First-principles data

hexagonal WNi₂ (space group P6/mmm, hexagonal), (101̄0)-oriented surface, d_slab = 7.0 Å | BEEF-vdW | density of states within about 0.2 eV of the Fermi level: 1.121 states/eV per atom
monoclinic BiSb₃O₂S₄ (space group Cm, monoclinic) | DFT (r2SCAN) | mean distance from Bi to its nearest neighbour: 2.380 Å | mean distance from Sb to its nearest neighbour: 2.164 Å
LiFeHfTiO6 (space group R3) | DFT (r2SCAN) | formation energy: -2.8 eV/atom
triclinic In₂Al₂AsSb₃ (space group P1, triclinic), neutral As antisite on the Sb site (next to 3 Al and 1 In), calculated in a cell of 32 atoms | DFT (LDA) | calculated gap between filled and empty levels: 0.046 eV
tetragonal Sr₂YRh₄Sb₃ (space group P4̄m2, tetragonal), neutral Sr interstitial, calculated in a cell of 30 atoms | MS-PBEl (remark: doubtful: the average over energy may be far from the value at the Fermi level itself, and can even change the other way) | density of states within about 0.4 eV of the Fermi level: 0.560 states/eV per atom
orthorhombic In₆P₅As (space group Pmm2, orthorhombic), Zn-on-In substitution (site 4 of 4), sublattice concentration 1/12 | r2SCAN+D3(BJ)-ATM | calculated widest gap near the Fermi level: 0.796 eV | calculated gap between filled and empty levels: 0.000 eV
orthorhombic YCuO₃ (space group Pnma, orthorhombic), (100)-oriented surface, d_slab = 6.2 Å | MACE-MPA-0 (machine-learned potential) | surface energy: 0.9 J/m2
TaNb4Mo5 (space group P4/mmm), (110) surface, 4.5 Å film | DFT (r2SCAN) | surface energy: 2.8 J/m2
spinel Si₃N₄ | AM05 (remark: doubtful) | hole mass (harmonic mean over directions): 0.764 m_e
trigonal PbVAsO₆ (space group P312, trigonal), (112̄0)-oriented surface, d_slab = 7.5 Å | HISS+SOC | electron affinity: 4.6 eV
TiTa2 (space group I4/mmm), (110) surface, 7.0 Å film | r2SCAN+SOC | calculated band gap: 0.0 eV
monoclinic Ag₂SnSb (space group P2₁/m, monoclinic), neutral interstitial H, 32-atom supercell, elemental reference states | DFT (LDA) (remark: doubtful: it includes the strain energy of another functional's geometry) | formation energy: 0.2 eV